First-principles data

w-aluminum nitride, Mg dopant on an Al site (Mg_{Al}), charge state -1, free-carrier scattering neglected, defect concentration 1 × 10²⁰ cm⁻³
functional: HSE06 (partly with r²SCAN force constants) + T-matrix and Boltzmann transport
remark: the same calculation in r2SCAN missed its lab check on dopants that give free carriers
average mass-only phonon-defect scattering rate at 2 THz: 0.0011 ns⁻¹
average mass-only phonon-defect scattering rate at 3 THz: 0.0059 ns⁻¹
average mass-only phonon-defect scattering rate at 4 THz: 0.020 ns⁻¹
average mass-only phonon-defect scattering rate at 6 THz: 0.13 ns⁻¹
average mass-only phonon-defect scattering rate at 8 THz: 0.95 ns⁻¹
average mass-only phonon-defect scattering rate at 12 THz: 1.8 ns⁻¹

periclase (magnesia), Mn dopant on a Mg site (Mn_{Mg}), charge q = 0, 2S = 5, n_def = 1×10²⁰ cm⁻³
functional: PBEsol (partly with r²SCAN force constants) + T-matrix and Boltzmann transport
remark: the same calculation in r2SCAN missed its lab check; leaves out scattering by the defect's spin or reorientation
average mass-only phonon-defect scattering rate at 2 THz: 0.19 ns⁻¹
average mass-only phonon-defect scattering rate at 3 THz: 1.3 ns⁻¹
average mass-only phonon-defect scattering rate at 4 THz: 6.5 ns⁻¹
average mass-only phonon-defect scattering rate at 6 THz: 120 ns⁻¹
average mass-only phonon-defect scattering rate at 8 THz: 36 ns⁻¹
average mass-only phonon-defect scattering rate at 12 THz: 17 ns⁻¹

3C-silicon carbide, Ir dopant on a Si site (Ir_{Si}), charge state +1, free-carrier scattering neglected, defect concentration 1 × 10²⁰ cm⁻³
functional: PBEsol (partly with r²SCAN force constants) + T-matrix and Boltzmann transport
remark: the same calculation in r2SCAN missed its lab check on dopants that give free carriers; from a small supercell, whose images affect the defect strongly
average mass-only phonon-defect scattering rate at 2 THz: 4.4 ns⁻¹
average mass-only phonon-defect scattering rate at 3 THz: 68 ns⁻¹
average mass-only phonon-defect scattering rate at 4 THz: 790 ns⁻¹
average mass-only phonon-defect scattering rate at 6 THz: 110 ns⁻¹
average mass-only phonon-defect scattering rate at 8 THz: 64 ns⁻¹
average mass-only phonon-defect scattering rate at 12 THz: 69 ns⁻¹

zinc-blende indium(III) phosphide, Ru dopant on an In site (Ru_{In}), charge state +1, free-carrier scattering neglected, defect concentration 1 × 10²⁰ cm⁻³
functional: PBEsol (partly with r²SCAN force constants) + T-matrix and Boltzmann transport
remark: the same calculation in r2SCAN missed its lab check on dopants that give free carriers; from a small supercell, whose images affect the defect strongly
average mass-only phonon-defect scattering rate at 0.5 THz: 0.00087 ns⁻¹
average mass-only phonon-defect scattering rate at 1 THz: 0.021 ns⁻¹
average mass-only phonon-defect scattering rate at 1.5 THz: 0.28 ns⁻¹
average mass-only phonon-defect scattering rate at 2 THz: 1.8 ns⁻¹
average mass-only phonon-defect scattering rate at 3 THz: 0.33 ns⁻¹

ZnInGaO4 (indium gallium zinc oxide) (R3m), Ge dopant on an In site (Ge_{In}), ordered structure, +1 charge state, defect concentration 1×10²⁰ cm⁻³, electron-phonon scattering neglected
functional: r²SCAN + T-matrix and Boltzmann transport
remark: this method missed its lab check on dopants that give free carriers; the real, disordered material conducts heat much less well
average mass-only phonon-defect scattering rate at 0.5 THz: 0.0021 ns⁻¹
average mass-only phonon-defect scattering rate at 1 THz: 0.031 ns⁻¹
average mass-only phonon-defect scattering rate at 1.5 THz: 0.17 ns⁻¹
average mass-only phonon-defect scattering rate at 2 THz: 0.44 ns⁻¹
average mass-only phonon-defect scattering rate at 3 THz: 12 ns⁻¹
average mass-only phonon-defect scattering rate at 4 THz: 9.8 ns⁻¹

hexagonal indium(III) nitride, Al dopant on an In site (Al_{In}), charge state 0, 1×10²⁰ defects per cm³
functional: r²SCAN + T-matrix and Boltzmann transport
remark: this method missed its lab check
average mass-only phonon-defect scattering rate at 0.5 THz: 0.011 ns⁻¹
average mass-only phonon-defect scattering rate at 1 THz: 0.17 ns⁻¹
average mass-only phonon-defect scattering rate at 1.5 THz: 0.81 ns⁻¹
average mass-only phonon-defect scattering rate at 2 THz: 2.4 ns⁻¹
average mass-only phonon-defect scattering rate at 3 THz: 19 ns⁻¹
average mass-only phonon-defect scattering rate at 4 THz: 48 ns⁻¹

β-silicon nitride (P63/m), Sc dopant on a Si site (Sc_{Si}), charge state -1, free-carrier scattering neglected, defect concentration 1 × 10²⁰ cm⁻³
functional: PBEsol (partly with r²SCAN force constants) + T-matrix and Boltzmann transport
remark: the same calculation in r2SCAN missed its lab check on dopants that give free carriers; this method makes the pure crystal's conductivity far too high
average mass-only phonon-defect scattering rate at 2 THz: 0.060 ns⁻¹
average mass-only phonon-defect scattering rate at 3 THz: 0.40 ns⁻¹
average mass-only phonon-defect scattering rate at 4 THz: 1.1 ns⁻¹
average mass-only phonon-defect scattering rate at 6 THz: 9.9 ns⁻¹
average mass-only phonon-defect scattering rate at 8 THz: 18 ns⁻¹
average mass-only phonon-defect scattering rate at 12 THz: 19 ns⁻¹

β-gallia (C2/m), As dopant on an O site (As_{O}), three-coordinate oxygen site (two Ga_tet neighbors), defect charge +1, electron–phonon scattering not included, 1 × 10²⁰ defects per cm³
functional: HSE06 (partly with r²SCAN force constants) + T-matrix and Boltzmann transport
remark: the same calculation in r2SCAN missed its lab check on dopants that give free carriers
average mass-only phonon-defect scattering rate at 1.5 THz: 0.31 ns⁻¹
average mass-only phonon-defect scattering rate at 2 THz: 1.4 ns⁻¹
average mass-only phonon-defect scattering rate at 3 THz: 10 ns⁻¹
average mass-only phonon-defect scattering rate at 4 THz: 21 ns⁻¹
average mass-only phonon-defect scattering rate at 6 THz: 11 ns⁻¹